DFT results

| formula | case | theory | remark | result |
|---|---|---|---|---|
| α-cristobalite SiO2(101) with 4.9 single silanols per nm² | etch step (*NH)(*O)2SiF + HCl(g) → (*O)2SiClF···*NH2 (HCl adding across the Si-N back bond; NH in place of one of the site's O neighbours), 1.63 nm² cell | r²SCAN+rVV10 | - | d(Si–Cl) of the new bond in the product 2.28 Å; d(N–H) of the new bond in the product 1.02 Å |
| Si(100)-(2×1), with one Cl on each dimer atom | etch step Cl(g) → Cl (on the site's own Si), with the surface's Ge-Si (the named bond) parted (the first reaction of Cl• near the Si-Ge back bond of (*Ge)(*Si)SiCl2; once the site has reacted with 1 Cl2; Ge in place of one of the site's Si neighbours), 1.18 nm² cell | r²SCAN+rVV10 | includes the strain of a crowded layer; the path was followed in a higher electronic state | d(Si–Cl) of the new bond in the product 2.05 Å |
| Si0.5Ge0.5(100)-(2×1), with one Cl on each dimer atom | etch step (*Ge)(*GeCl)(*Si)SiCl + HCl(g) → (*GeCl)(*Si)SiCl2 + *GeH (HCl breaking the Si-Ge back bond), 1.22 nm² cell | r²SCAN+rVV10 | one random arrangement of the alloy | d(Si–Cl) of the new bond in the product 2.05 Å; d(Ge–H) of the new bond in the product 1.54 Å |
| amorphous Si3N4 with 4.3 F and 4.3 NH per nm² | etch step (*N)3SiF + HCl(g) → (*N)2SiClF + *NH (HCl breaking the Si-N back bond), at the Si that starts bonded to F at 1.58, N at 1.73, N at 1.77 and N at 1.80 Å, whose 1.77 Å bond breaks, 1.16 nm² cell | r²SCAN+rVV10 | its edge-sharing tetrahedra may be unusually reactive; one patch of a glass that a learned potential made; one site of one small amorphous model; the surface is metastable, as it has a lower form | newly formed Si–Cl bond distance in the product state 2.05 Å; newly formed N–H bond distance in the product state 1.00 Å |